SiN(C(CH3)(NCH3))(CH3) adsorbed on Ru(10-15)
functional: rev-vdW-DF2
d(N_ads–Ru_surf), shortest: 2.08 Å
d(Si_ads–Ru_surf), shortest: 2.40 Å
largest C-N bond length inside the adsorbate: 1.47 Å
C–C bond length in the adsorbate: 1.50 Å
adsorbate N–Si bond length: 1.80 Å